{"compound": "MoV (110) surface", "space_group": "Pm-3m", "system": "8.6 Å thick film", "method": "PET-MAD-S 1.6 (machine-learned potential)", "surface energy [J/m²]": 2.87}
{"compound": "BaGaZn (010) surface", "space_group": "Pnma", "system": "9.7 Å thick film", "method": "LDA", "remark": "doubtful: it includes the strain energy of another functional's geometry", "surface energy [J/m²]": 0.71}
{"compound": "BPd2 (001) surface", "space_group": "Pnnm", "system": "7.8 Å thick film", "method": "BEEF-vdW", "remark": "doubtful: it includes the strain energy of another functional's geometry", "surface energy [J/m²]": 1.83}
{"compound": "hcp Ca (0001) surface", "system": "16.0 Å thick film", "method": "MEAM (force field)", "surface energy [J/m²]": 0.35}
{"compound": "Ba4CaF10 (101) surface", "space_group": "I4/m", "system": "10.2 Å thick film", "method": "HSE06", "surface energy [J/m²]": 0.50}
{"compound": "Hf4SnGe", "space_group": "P4/mcc", "system": "(101) surface, 4.2 Å film", "method": "HSE06", "remark": "doubtful: it includes the strain energy of another functional's geometry", "surface energy [J/m²]": 1.83}
{"compound": "Co2P2Th (100) surface", "space_group": "P4/nmm", "system": "6.0 Å thick film", "method": "HSE06", "remark": "doubtful: it includes the strain energy of another functional's geometry", "surface energy [J/m²]": 1.59}
{"compound": "As2Zn (001) surface", "space_group": "P43212", "system": "19.3 Å thick film", "method": "HSE06", "surface energy [J/m²]": 0.37}
{"compound": "CuInMg2S4 (100) surface", "space_group": "I-42m", "system": "14.0 Å thick film", "method": "PBEsol", "surface energy [J/m²]": 1.14}
{"compound": "Ga2Hf2W (100) surface", "space_group": "P4/mbm", "system": "10.3 Å thick film", "method": "LDA", "remark": "doubtful: it includes the strain energy of another functional's geometry", "surface energy [J/m²]": 2.85}
{"compound": "NiTa8 (110) surface", "space_group": "I4/mmm", "system": "20.2 Å thick film", "method": "PBEsol", "surface energy [J/m²]": 2.80}
{"compound": "In5SrY4 (110) surface", "space_group": "P4/mmm", "system": "8.0 Å thick film", "method": "PBEsol", "surface energy [J/m²]": 0.91}
{"compound": "ClCsF (110) surface", "space_group": "I4/mmm", "system": "9.0 Å thick film", "method": "vdW-DF2", "remark": "doubtful: it includes the strain energy of another functional's geometry", "surface energy [J/m²]": 0.21}
{"compound": "PdY3Zn2 (110) surface", "space_group": "P4/mmm", "system": "7.5 Å thick film", "method": "MACE-MPA-0 (machine-learned potential)", "surface energy [J/m²]": 0.94}
{"compound": "MgOSc2 (11-20) surface", "space_group": "R3m", "system": "4.8 Å thick film", "method": "HSE06", "remark": "doubtful: it includes the strain energy of another functional's geometry", "surface energy [J/m²]": 1.16}
{"compound": "AlGaIn3Sb5 (100) surface", "space_group": "Imm2", "system": "4.5 Å thick film", "method": "vdW-DF3-opt1", "remark": "doubtful: it includes the strain energy of another functional's geometry", "surface energy [J/m²]": 0.48}
{"compound": "Ba8Ga2Zn (010) surface", "space_group": "C2/m", "system": "8.6 Å thick film", "method": "r2SCAN", "surface energy [J/m²]": 0.41}
{"compound": "CuGa4Ni2Y (11-20) surface", "space_group": "R-3m", "system": "4.1 Å thick film", "method": "vdW-DF2", "remark": "doubtful: it includes the strain energy of another functional's geometry", "surface energy [J/m²]": 0.68}
{"compound": "Al2Cu (010) surface", "space_group": "P21/m", "system": "7.0 Å thick film", "method": "HSE06", "remark": "doubtful: it includes the strain energy of another functional's geometry", "surface energy [J/m²]": 0.99}
{"compound": "Al2PAs", "space_group": "Pmn21", "system": "(100) surface, 7.9 Å film", "method": "r2SCAN", "surface energy [J/m²]": 0.84}
{"compound": "VMn2Zn", "space_group": "P4/mmm", "system": "(110) surface, 8.2 Å film", "method": "r2SCAN", "remark": "doubtful", "surface energy [J/m²]": 1.77}
{"compound": "CdS4Zn3 (010) surface", "space_group": "Cm", "system": "9.6 Å thick film", "method": "Stillinger-Weber (force field)", "surface energy [J/m²]": 1.09}
{"compound": "1T-Li2NiO2 (0001) surface", "system": "9.9 Å thick film", "method": "r2SCAN", "surface energy [J/m²]": 0.51}
{"compound": "Ag2CuMg (100) surface", "space_group": "I4/mmm", "system": "4.0 Å thick film", "method": "EAM (force field)", "surface energy [J/m²]": 0.82}